DFT results

Ca$_{2}$Cu (Pnma) by r²SCAN+rVV10 => magnetic moment per atom 0.00 μB per atom
Tl2Pt3S4 (Fddd) by r2SCAN meta-GGA => magnetic moment per atom 0.00 μB per atom
GeNi$_{3}$Si$_{5}$ (P3m1) by r2SCAN meta-GGA => magnetic moment per atom 0.00 μB per atom
PoTe$_{5}$ (Cmcm) by rev-vdW-DF2 => magnetic moment per atom 0.00 μB per atom
TiV2O6 (Cm) by r²SCAN+U => magnetic moment per atom 0.00 μB per atom
K$_{2}$O$_{3}$Sn$_{2}$ (C2/m) by r²SCAN+rVV10 => magnetic moment per atom 0.00 μB per atom
Ruddlesden-Popper Mn$_{2}$O$_{7}$Sr$_{3}$ by r2SCAN meta-GGA => magnetic moment per atom 0.00 μB per atom
Li$_{2}$PbSiTe$_{4}$ (I-42m) by r²SCAN+rVV10 => magnetic moment per atom 0.00 μB per atom
Ag$_{2}$F$_{7}$NO (C2) by r²SCAN+rVV10 => magnetic moment per atom 0.00 μB per atom
Nb$_{4}$S$_{18}$ScTa (Pm) by vdW-DF-cx => magnetic moment per atom 0.00 μB per atom
NaCaTi2W2Co4GeAs5 (Pm) by r2SCAN meta-GGA => magnetic moment per atom 0.00 μB per atom
BaLa$_{2}$STe$_{4}$Zn (I4/mcm) by r2SCAN meta-GGA => magnetic moment per atom 0.00 μB per atom
chalcopyrite CuAlS2 (I-42d) by r²SCAN+rVV10 => magnetic moment per atom 0.00 μB per atom
As$_{8}$BaGa$_{2}$K$_{3}$Mn$_{6}$ (P-3m1) by r2SCAN meta-GGA => magnetic moment per atom 0.00 μB per atom
Ru2Si (Fm-3m) by r2SCAN meta-GGA => magnetic moment per atom 0.00 μB per atom
TaV3O10 (Pc) by r²SCAN+U => magnetic moment per atom 0.00 μB per atom
Al$_{3}$CaF$_{12}$NO$_{2}$ (R-3m) by r²SCAN+rVV10 => magnetic moment per atom 0.00 μB per atom
IrMoO$_{4}$ (Cmmm) by r²SCAN+U => magnetic moment per atom 0.18 μB per atom
Ge$_{4}$Se$_{5}$Zn (R3m) by r²SCAN+rVV10 => magnetic moment per atom 0.00 μB per atom
AuCuSiTe$_{4}$Zn (I-4) by HSE06+D3 => magnetic moment per atom 0.00 μB per atom
ordered Sn$_{0.5}$Ge$_{0.5}$Se$_{0.5}$S$_{0.5}$ (P2$_{1}$/m) by r²SCAN+rVV10 => magnetic moment per atom 0.00 μB per atom
Ag$_{3}$Ge$_{5}$P$_{6}$ (I-43m) by r2SCAN meta-GGA => magnetic moment per atom 0.00 μB per atom
Cs$_{2}$Pd$_{3}$Se$_{6}$Sn (R-3m) by r²SCAN+rVV10 => magnetic moment per atom 0.00 μB per atom
rhombohedral calcium monouranate by r²SCAN+U => magnetic moment per atom 0.00 μB per atom